SCAN predicts that IrB (P-6m2, No. 187) has a volume of 10.5 Å3/atom. v2-sregTM predicts that Pt₂NiAl₃ (P-4m2, No. 115) (8 GPa) has a D(E) averaged from about 0.2 eV below to about 0.2 eV above E_F of 0.477 states/eV per atom.